Computed values

H2O adsorbed on α-quartz SiO2(0001) with 9.7 geminal silanols per nm², coverage 0.70 per nm², intact
functional: r²SCAN+rVV10
shortest O-H···O hydrogen bond length, from surface H to acceptor O: 1.60 Å
maximum adsorption-induced O–H bond length change: 0.018 Å